Computed values

PET-OMat-S (machine-learned potential) gives IrNi3GeSi3 in Pm a compression modulus of 164 GPa.

DFT (PBE) predicts that CuAu-ordered GaAlAs2 (remark: doubtful) has a static dielectric constant κ of 14.2.

DFT (PBEsol) predicts that SrEuMg4Sb4 in P2/m has a theoretical band gap of 0.00 eV.

PW91 predicts that GeSSe in Cc (uniaxial strain ∥ [001]: -3%, transverse dimensions constant) has a theoretical minimum direct band gap of 1.962 eV.